Calculated properties

r²SCAN predicts that La1 Mg3 in I4/mmm, #139 has a theoretical Eg of 0.00 eV. As measured, La1 Mg3 (Fm-3m) has a band gap of 0 eV (a metal, no gap).
HSE06 gives AuSn in Fm-3m a theoretical Eg of 0.00 eV. Experimentally, AuSn (B8_1, P63/mmc) has a band gap of 0 eV (a metal, no gap).
sX-LDA gives Au1 Cl1 Rb2 in R3m, #160 a theoretical Eg of 2.28 eV.
PBEsol predicts that antiperovskite La3InO has a theoretical Eg of 0.00 eV. In the lab, La3InO (Pm-3m) shows a band gap of 0 eV (perovskite, a metal, no gap).
HSE06+D3(BJ) predicts that Hf2 S3 Se3 Ti1 in P1, #1 has a theoretical Eg of 0.74 eV.
HSE06 gives Y2ZrO3 in I4/mmm a theoretical Eg of 0.00 eV.
TASK gives Cs1 Se2 Y1 in P-3m1, #164 a theoretical Eg of 3.27 eV.
optB86b-vdW gives Ge1 Hg1 S1 in P3m1, #156 ((0001) in-plane biaxial strain of +2.4%) a theoretical Eg of 0.18 eV.
PBEsol gives NbCuSn in P63/mmc a theoretical Eg of 0.00 eV.
HSE12s gives AlPt2Zn2Ga2 in R-3m (on the lattice of MgPt2Zn2Ga2) a theoretical Eg of 0.00 eV.
HSE06 predicts that W2OF8 in C2/m has a theoretical Eg of 1.06 eV.
HSE06 gives InVO4 (indium orthovanadate) in I41/a, #88 a theoretical Eg of 3.15 eV.